optB88-vdW//rev-vdW-DF2 predicts that the step in which adsorbed Al(C2H5)2 and adsorbed RuF5 react to give adsorbed Al(C2H5)2F and adsorbed RuF4 on Al/Ru-terminated RuAl(110) (remark: the same calculation in rev-vdW-DF2 missed its lab check; a lower minimum lies just before the saddle; no saddle was found on the path; further bonds break past the saddle; the top lies below the separated reactants or products) has an E_a along the proposed path (from separately adsorbed reactants) of -0.30 eV.
rev-vdW-DF2 predicts that the reaction Ti(CH3)Cl3* + H* → Ti(CH3)Cl2* + HCl* on Si/Ti-terminated Ti5Si3(0001) (remark: this method missed its lab check; the program warned about an electronic state; probably too high; no saddle, and the path may rise further) has an E_a along the proposed path (from separately adsorbed reactants) of 3.39 eV.
RPBE//rev-vdW-DF2 predicts that the elementary step N2H4* + Br* → NH2NH* + HBr* on β-Mo2N(001) with mixed Mo/N termination (remark: a lower minimum lies just before the saddle; no saddle, and the path may rise further) has an E_a along the proposed path (from separately adsorbed reactants) of 1.62 eV.
rev-vdW-DF2 gives the surface reaction MoO2I2* + H* ⟶ MoO2I* + HI* on the Mo(111) slab (remark: this method missed its lab check; a bond is so stretched that an adsorbate may be little more than its pieces; no saddle, and the path may rise further; the top lies below the separated reactants or products) an E_a along the proposed path (from separately adsorbed reactants) of 2.14 eV.